Calculations on the reaction Si2Cl6(g) → Si2Cl5* + Cl* (dissociative adsorption; the two halves go to the two atoms of one dimer) at whichever two nearby dimer atoms give the lowest path (bare Si and bare Si) on clean Si(001)-2×1 (2.36 nm² cell) with RPBE//r2SCAN+rVV10 (remark: not checked against measurements) yield a ΔE_ads before reaction (negative if bound) of 0.52 eV, an E_rxn (product vs. separated reactants) of -1.40 eV and a product energy referenced to the separated reactants, at the energetically preferred site found of -1.43 eV.